{"formula": "orthorhombic Li2MgMn2O6", "sg": "C2221, #20", "xc": "r2SCAN meta-GGA", "calculated E_gap [eV]": 2.62}